Computed values

intermetallic Mg5Ga6 [P63/mcm] by DFT-r2SCAN → ΔEf -0.1 eV/atom